First-principles data

| crystal | symmetry | system | functional | remark | isotropic ⁹¹Zr hyperfine coupling a [MHz] |
|---|---|---|---|---|---|
| monoclinic ZrO2 | P21/c | F on O's site next to interstitial F, charge +1, spin 1/2, on the O site with 3 Zr at a mean 2.09 Å, about C1 symmetry, nucleus: Zr with 7 O at 2.06 to 2.27 Å, 2.16 Å from the atom with the most spin | HSE06 hybrid DFT | the isotropic part is numerically unsure by about 3 MHz; the isotropic part lacks core polarization | 10.8 |
| ZrHfO4 | Pc, monoclinic | (F_{O} + W_{Hf}) complex, polar orthorhombic phase, Hf and Zr in alternate (001) planes, charge -1, spin 1, on the O site with 2 Hf and 1 Zr at a mean 2.11 Å, about C1 symmetry, nucleus: Zr with 7 O at 2.04 to 2.28 Å, 3.39 Å from the atom with the most spin | PBEsol on HSE06 geometries | hardly checked against measurements for such a metal; the isotropic part is numerically unsure by about 3 MHz; the isotropic part lacks core polarization | -10.9 |